Calculated properties

crystal; space group; functional; result; measured
Li8SnO6; R-3; r²SCAN+rVV10; "lowest Γ-point optical vibrational wavenumber 205 cm-1; wavenumber of the highest vibrational mode at the Brillouin zone center with TO–LO splitting 774 cm-1"; -
PbV2O6; C2/m; r²SCAN+rVV10; "density ρ 5.83 g/cm^3; energy relative to competing phases 24 meV/atom; cohesive energy Ec 5.66 eV per atom"; PbV2O6 (Pnma): density 5.88 g/cm³
LuCu2Si2; I4/mmm; r²SCAN+rVV10; net magnetic moment μ 0.00 μ_B/atom; -
Ni3Si7P10; C222; DFT-r2SCAN; "density ρ 3.28 g/cm^3; energy relative to competing phases 28 meV/atom; cohesive energy Ec 4.31 eV per atom; total density of states (TDOS) at EF 0.10 per eV per atom"; -
LaNiRhAs2; P4/nmm; DFT-r2SCAN; heat of formation -0.97 eV per atom; -
Na2SbAsS4; P2_1; r²SCAN+rVV10; "density ρ 3.37 g/cm^3; energy relative to competing phases 13 meV/atom; cohesive energy Ec 3.31 eV per atom"; -
scheelite-type LiBiF4; -; G0W0 from r²SCAN; computed Eg,dir − Eg (G0W0, no excitonic effects) 0.25 eV; -
MoGeSi; P4/nmm; DFT-r2SCAN; heat of formation -0.27 eV per atom; -